formula, space group, method, result
Sr2SnTe2S2, P21/m, r2SCAN+rVV10, Bader partial charge averaged over Sr sites 1.55 e; Bader partial charge averaged over Sn sites 1.09 e; Bader partial charge averaged over Te sites -0.87 e; Bader partial charge averaged over S sites -1.22 e
CaLaIn, P63/mmc, r2SCAN, ρλ along the worst axis 256 ×10⁻¹⁶ Ω m²